formula & space group & theory & remark & result \\
\hline
Ir₂Pd₃ & C2/m & AM05 & - & D(E) averaged from about 0.4 eV below to about 0.4 eV above EF 1.301 states/eV per atom \\
Ba2TlSbO6 & I4/m & r2SCAN & doubtful & one-third of the trace of the high-frequency dielectric tensor 5.284; mean long-wavelength refractive index 2.299 \\
ZrW₂C & P6₃/mmc & r²SCAN+SOC & - & average volume per atom 15 A^3/atom \\
Au₄Zn & I4/mmm & PBEsol & - & resistivity ρ at 300 K 6 μΩ·cm \\